{"compound": "Al1 Co1 Ge1 Mn3", "space_group": "P4mm, No. 99", "method": "DFT (r2SCAN)", "bulk modulus [GPa]": 85}
{"compound": "B1 Ni1 S7 Y3", "space_group": "P6_3, No. 173", "method": "DFT (r2SCAN)", "bulk modulus [GPa]": 74}
{"compound": "Hf2Fe9Ge4Si2", "space_group": "R-3m", "method": "DFT (r2SCAN)", "bulk modulus [GPa]": 155}
{"compound": "Ga2 Mn2 Si2 Sn3", "space_group": "I4/mmm, No. 139", "method": "DFT (r2SCAN)", "bulk modulus [GPa]": 92}
{"compound": "Ni8 Ru8 Sc6 Si7", "space_group": "Fm-3m, No. 225", "method": "DFT (r2SCAN)", "bulk modulus [GPa]": 182}
{"compound": "RbAgMoS4", "space_group": "I-4", "method": "r²SCAN+rVV10", "bulk modulus [GPa]": 21}
{"compound": "Co3Pd5", "space_group": "P4/mmm", "method": "DFT (r2SCAN)", "bulk modulus [GPa]": 189}
{"compound": "Ge1 Se5 Y5", "space_group": "C2/m, No. 12", "method": "r²SCAN+rVV10", "bulk modulus [GPa]": 67}
{"compound": "LuCo", "space_group": "I41/amd", "method": "DFT (r2SCAN)", "bulk modulus [GPa]": 80}
{"compound": "Li2 N2 V1", "space_group": "P4_2/nmc, No. 137", "method": "DFT (r2SCAN)", "bulk modulus [GPa]": 113}
{"compound": "tribasic copper chloride", "space_group": "P2_1/m, No. 11", "method": "r²SCAN+rVV10", "bulk modulus [GPa]": 50}
{"compound": "Sr3AsN", "space_group": "Pnma", "method": "DFT (r2SCAN)", "bulk modulus [GPa]": 51}